rocksalt cesium fluoride in Fm-3m, (001) biaxial strain, ε = +3%
functional: DFT (PBEsol)
strain energy E_s: 6.406 meV per atom
average in-plane normal stress (+ tensile, − compressive): 1.358 GPa

monoclinic Ge3N2P2 in Pm, (001) in-plane biaxial strain of +2%, no out-of-plane cell relaxation
functional: SevenNet-0 (machine-learned potential)
strain energy E_s: 4.326 meV per atom
average in-plane normal stress (+ tensile, − compressive): 1.980 GPa